We ran LAK on r2SCAN geometries on an O atom (neighbours Ga at 1.89 Å (which has 5 O), Zn at 1.90 Å (4 O), Zn at 1.94 Å (4 O); 3.25 Å from the defect) at an O vacancy holding two H (charge 0; as two H on metals; the missing O was bonded to 1 Ga and 3 Zn; nearest metals Zn at 1.6 Å, Ga at 2.0 Å, Zn at 2.2 Å, Zn at 2.3 Å and Ga at 3.3 Å) in amorphous Ga-Zn mixed oxide with a molar Ga-to-Zn ratio of 1:5 (remark: such values missed their lab check; a learned potential made the glass) and found that its nuclear quadrupole coupling constant C_Q of ¹⁷O is 3.75 MHz and its electric-field-gradient (EFG) asymmetry η is 0.35. We ran PBEsol on rescaled r2SCAN geometries on a free-standing 0.79 nm diameter [0001] nanowire of Ta2N (P-3m1) (18 atoms per repeat, as Ta12N6, 300 K, current along the wire) (remark: not checked against measurements) and found that its ballistic conductance at -0.2 eV relative to the Fermi level is 1.72 G₀, its ballistic conductance at -0.1 eV relative to the Fermi level is 1.56 G₀, its ballistic conductance at +0.1 eV relative to the Fermi level is 1.54 G₀ and its ballistic conductance at +0.2 eV relative to the Fermi level is 2.26 G₀. We ran HSE06 on r2SCAN geometries on an O atom (bonded to 3 Ga; 2.45 Å from the defect) (the higher in coupling of 2 such) at an O vacancy holding one H (charge -1; as H on metal; the missing O was bonded to 3 Ga; nearest metals Ga at 1.7 Å, Ga at 1.9 Å, Ga at 2.1 Å, Ga at 3.1 Å and Ga at 3.3 Å) in non-crystalline Ga₂O₃ (remark: such values missed their lab check; a learned potential made the glass; metals trap two of the electrons; includes a lasting rearrangement of the glass) and found that its nuclear quadrupole coupling constant C_Q of ¹⁷O is 5.71 MHz. When Al on the Y site (AlY) in cubic yttrium(III) oxide (charge +2, C2 symmetry, local vibrational mode: the 2nd highest of 2, mainly a stretch of O-Al) is calculated with RPBE at r2SCAN's lattice (remark: its lab check passed, but had no case like this; may lie within the host's longitudinal optical band), the harm. freq. is 620 cm⁻¹. When an ordered monolayer of the alcohol C4H10O (R-OH → RO* + H*, R = butyl, H* on a surface anion) on bare GaN(10-10) (2.43 molecules per nm², 2 per cell) is calculated with rev-vdW-DF2 (remark: this kind of calculation missed its lab check), the SAM thickness (uncoated surface's top atom to molecules' top atom, H atoms excluded) is 3.1 Å. We ran transition-state theory on RPBE//r2SCAN+rVV10 on the reaction O-AlMe2* + iPrOH → O-AlMe(OiPr)* + CH4 (co-reactant's ligand exchange; following O-H* + AlMe3 → O-AlMe2* + CH4; the grafted Al is bonded to one O and one OH of the surface) on α-cristobalite SiO2(101) with 4.9 single silanols per nm² (1.63 nm² cell) (remark: r2SCAN+rVV10 missed its lab check on barriers) and found that its log10(k/s⁻¹) from the adsorbed state at 100 °C is 4.2, its log10(k/s⁻¹) from the adsorbed state at 200 °C is 6.0, its log10(k/s⁻¹) from the adsorbed state at 300 °C is 7.2 and its log10(k/s⁻¹) from the adsorbed state at 400 °C is 8.0. When gaseous S(NHMe)(NEtMe) (name: (ethylmethylamido)(methylamido)sulfur) is calculated with G0W0@ωB97X-D3(BJ)//ωB97X-D3(BJ), the electron binding energy of occupied level 1, numbered downward from the highest with degenerate levels taken together is 8.6 eV, the electron binding energy of occupied level 2, numbered downward from the highest with degenerate levels taken together is 8.8 eV, the electron binding energy of occupied level 3, numbered downward from the highest with degenerate levels taken together is 9.8 eV, the electron binding energy of occupied level 4, numbered downward from the highest with degenerate levels taken together is 12.0 eV, the electron binding energy of occupied level 5, numbered downward from the highest with degenerate levels taken together is 12.5 eV and the electron binding energy of occupied level 6, numbered downward from the highest with degenerate levels taken together is 13.3 eV. When the reaction Ti(CH3)2Cp2* → Ti(cyclo[CCHCHCHCH])(CH3)2(Cp)* + H* on Si-terminated C54-TiSi2(111) precovered with 7.7 CH3 per nm² (1.82 nm² cell) is calculated with rev-vdW-DF2 (remark: the surface itself rearranges), the dTS(C-H), breaking bond is 1.62 Å, the absolute value of the transition-state imaginary frequency, frozen slab is 1421 cm⁻¹, the total net Bader charge of the adsorbed species in the TS geometry is -0.62 e and the E_ZPE(TS) − E_ZPE(IS) is -0.18 eV. When the RuCl₄* → RuCl₃* + Cl* step on CsCl-type RuSi(110) with Ru/Si termination and 16.5 Ru atoms nm⁻² of precoverage (0.97 nm² cell) is calculated with RPBE//rev-vdW-DF2 (remark: the program warned about an electronic state), the transition-state energy referenced to the vapour-phase reactant is -4.87 eV and the difference in gas-referenced transition-state energy between the covered and clean surfaces (covered − clean) is -2.86 eV. When Nb-vacancy-assisted migration of Nb-site Pd in cubic Nb (niobium metal) (Im3̄m) (path: the lowest for long-range travel) is calculated with DFT (PBEsol) (remark: this method makes the host too soft in shear; an unconfirmed saddle; this method missed its lab check), the biaxial strain sensitivity of the activation energy for migration, (110) plane, tension positive, signed minimum over orientations is -64 meV/%, the rate of change of the diffusion barrier with equibiaxial tensile strain in the (110) plane, highest value over orientations is 53 meV/% and the strain coefficient of the migration energy under uniaxial tension along [100] is -4 meV/%. When monoclinic (P21/c) Hf₀.₅Zr₀.₅O₂ with Ga on 3.12% of cation sites and F on 1.56% of anion sites (stress-free, one quasi-random Zr16Hf15GaO63F cell) is calculated with DFT (PBEsol) (remark: not checked against measurements), the average ion-clamped dielectric constant ε∞ is 5.08. When the reaction Br* + H* → HBr(g) (recombinative desorption) at facing atoms of two dimer rows (Si-Br and Si-H) on otherwise H-terminated Si(001)-(2×1) (2.36 nm² cell) is calculated with RPBE//r2SCAN+rVV10 (remark: not checked against measurements), the reaction energy to the separated products is 2.84 eV.